amorphous In-Zn-O with In:Zn = 1:5, O atom (neighbours Zn at 1.84 Å (which has 4 O), Zn at 1.98 Å (4 O), Zn at 2.05 Å (5 O), In at 2.16 Å (6 O)), defect-free, melt-quenched sample 3, broadened by 1 eV, energy scale aligned to the experimental peak of ZnO; r2SCAN with a full core hole (remark: not checked against measurements; a learned potential made the glass); maximum cross-section σ_max of the 1st of 4 O K-edge absorption peaks: 0.80 Mb; O K-edge XAS intensity at the top of peak 2 of 4 (as a cross section): 0.89 Mb; σ_abs at the 3rd of 4 O K-edge peaks: 0.79 Mb; σ_abs at the 4th of 4 O K-edge maxima: 0.40 Mb
melt-quenched amorphous InGaZnO4 (quench rate 3 K/ps), O atom (neighbours Zn at 1.96 Å (which has 4 O), In at 2.10 Å (6 O), Zn at 2.14 Å (4 O), In at 2.20 Å (5 O)), defect-free, melt-quenched sample 6, broadened by 1 eV, energy scale aligned to the experimental peak of ZnO; r2SCAN with half a core hole (remark: not checked against measurements; a learned potential made the glass); maximum cross-section σ_max of the 1st of 3 O K-edge absorption peaks: 0.90 Mb; O K-edge XAS intensity at the top of peak 2 of 3 (as a cross section): 1.14 Mb; σ_abs at the 3rd of 3 O K-edge peaks: 0.40 Mb
amorphous multicomponent oxide with In, Ga and Zn cations in a mole ratio of 5:1:6, O atom (neighbours Zn at 1.98 Å (which has 5 O), Zn at 2.03 Å (4 O), In at 2.18 Å (6 O), In at 2.25 Å (6 O)), defect-free, melt-quenched sample 7, broadened by 1 eV, energy scale aligned to the experimental peak of ZnO; r2SCAN with half a core hole (remark: not checked against measurements; a learned potential made the glass); maximum cross-section σ_max of the 1st of 3 O K-edge absorption peaks: 1.28 Mb; O K-edge XAS intensity at the top of peak 2 of 3 (as a cross section): 0.99 Mb; σ_abs at the 3rd of 3 O K-edge peaks: 0.58 Mb
amorphous Ga-Zn oxide (Ga:Zn = 5:1), O atom (neighbours Ga at 1.84 Å (which has 4 O), Ga at 1.88 Å (5 O), Ga at 1.93 Å (5 O)), defect-free, quenched sample 8, 1 eV broadening, energy scale calibrated to ZnO's measured peak; r2SCAN with half a core hole (remark: not checked against measurements; a learned potential made the glass); maximum cross-section σ_max of the 1st of 2 O K-edge absorption peaks: 1.05 Mb; O K-edge XAS intensity at the top of peak 2 of 2 (as a cross section): 1.04 Mb
amorphous Ga-Zn oxide (Ga:Zn = 2:1), O atom (neighbours Ga at 1.86 Å (which has 4 O), Zn at 1.98 Å (4 O), Zn at 2.00 Å (5 O)), defect-free, quenched sample 3, 1 eV broadening, energy scale calibrated to ZnO's measured peak; LAK with a full core hole on r2SCAN geometries (remark: not checked against measurements; a learned potential made the glass); maximum cross-section σ_max of the 1st of 4 O K-edge absorption peaks: 0.85 Mb; O K-edge XAS intensity at the top of peak 2 of 4 (as a cross section): 0.87 Mb; σ_abs at the 3rd of 4 O K-edge peaks: 0.74 Mb; σ_abs at the 4th of 4 O K-edge maxima: 0.47 Mb
amorphous multicomponent oxide with In, Ga and Zn cations in a mole ratio of 3:2:1, O atom (of a hydroxyl; neighbours Ga at 1.90 Å (which has 4 O), In at 2.21 Å (6 O); H at 0.976 Å; 0.98 Å from the defect) at interstitial H (charge +1; as a hydroxyl; nearest metals Ga at 2.4 Å, Ga at 2.7 Å, In at 2.8 Å, Ga at 3.1 Å and Ga at 3.4 Å), 1 eV smearing, energy calibration from the experimental ZnO peak position; r2SCAN with a full core hole (remark: not checked against measurements; a learned potential made the glass); maximum cross-section σ_max of the 1st of 2 O K-edge absorption peaks: 1.50 Mb; O K-edge XAS intensity at the top of peak 2 of 2 (as a cross section): 1.17 Mb
amorphous In-Ga-O with In:Ga = 1:2, O atom (neighbours Ga at 1.88 Å (which has 5 O), Ga at 1.92 Å (5 O), In at 2.06 Å (5 O)), defect-free, melt-quenched sample 8, broadened by 1 eV, energy scale aligned to the experimental peak of ZnO; r2SCAN with a full core hole (remark: not checked against measurements; a learned potential made the glass); maximum cross-section σ_max of the 1st of 3 O K-edge absorption peaks: 1.12 Mb; O K-edge XAS intensity at the top of peak 2 of 3 (as a cross section): 0.86 Mb; σ_abs at the 3rd of 3 O K-edge peaks: 0.79 Mb
glassy Ga2O3, O atom (neighbours Ga at 1.84 Å (which has 4 O), Ga at 1.90 Å (5 O), Ga at 2.01 Å (5 O)), defect-free, melt-quenched sample 7, broadened by 1 eV, energy scale aligned to the experimental peak of ZnO; r2SCAN with a full core hole (remark: not checked against measurements; a learned potential made the glass); maximum cross-section σ_max of the 1st of 4 O K-edge absorption peaks: 1.06 Mb; O K-edge XAS intensity at the top of peak 2 of 4 (as a cross section): 0.76 Mb; σ_abs at the 3rd of 4 O K-edge peaks: 0.92 Mb; σ_abs at the 4th of 4 O K-edge maxima: 0.49 Mb
amorphous multicomponent oxide with In, Ga and Zn cations in a mole ratio of 2:1:2, O atom (neighbours Ga at 1.86 Å (which has 4 O), Zn at 2.00 Å (4 O), In at 2.19 Å (5 O), In at 2.57 Å (4 O); 2.23 Å from the defect) at an O vacancy (charge 0; the missing O was bonded to 2 In and 1 Ga; nearest metals In at 1.5 Å, In at 2.0 Å, Ga at 2.1 Å, Ga at 3.2 Å and Zn at 3.4 Å), 1 eV smearing, energy calibration from the experimental ZnO peak position; r2SCAN with a full core hole (remark: not checked against measurements; a learned potential made the glass); maximum cross-section σ_max of the 1st of 4 O K-edge absorption peaks: 1.19 Mb; O K-edge XAS intensity at the top of peak 2 of 4 (as a cross section): 0.81 Mb; σ_abs at the 3rd of 4 O K-edge peaks: 0.63 Mb; σ_abs at the 4th of 4 O K-edge maxima: 0.39 Mb
amorphous multicomponent oxide with In, Ga and Zn cations in a mole ratio of 10:1:1, O atom (neighbours Zn at 2.06 Å (which has 5 O), In at 2.10 Å (5 O), In at 2.17 Å (6 O), In at 2.19 Å (6 O)), defect-free, melt-quenched sample 5, broadened by 1 eV, energy scale aligned to the experimental peak of ZnO; r2SCAN with half a core hole (remark: not checked against measurements; a learned potential made the glass); maximum cross-section σ_max of the 1st of 3 O K-edge absorption peaks: 1.14 Mb; O K-edge XAS intensity at the top of peak 2 of 3 (as a cross section): 0.76 Mb; σ_abs at the 3rd of 3 O K-edge peaks: 0.78 Mb
amorphous In-Ga oxide (In:Ga = 1:5), O atom (neighbours Ga at 1.82 Å (which has 4 O), Ga at 1.87 Å (5 O), Ga at 2.01 Å (5 O)), defect-free, quenched sample 2, 1 eV broadening, energy scale calibrated to ZnO's measured peak; LAK with a full core hole on r2SCAN geometries (remark: not checked against measurements; a learned potential made the glass); maximum cross-section σ_max of the 1st of 3 O K-edge absorption peaks: 0.99 Mb; O K-edge XAS intensity at the top of peak 2 of 3 (as a cross section): 0.90 Mb; σ_abs at the 3rd of 3 O K-edge peaks: 0.37 Mb
amorphous multicomponent oxide with In, Ga and Zn cations in a mole ratio of 2:1:3, O atom (neighbours Ga at 1.85 Å (which has 4 O), In at 2.19 Å (6 O), In at 2.24 Å (6 O), In at 2.39 Å (6 O)), defect-free, melt-quenched sample 1, broadened by 1 eV, energy scale aligned to the experimental peak of ZnO; r2SCAN with a full core hole (remark: not checked against measurements; a learned potential made the glass); maximum cross-section σ_max of the 1st of 2 O K-edge absorption peaks: 1.23 Mb; O K-edge XAS intensity at the top of peak 2 of 2 (as a cross section): 0.89 Mb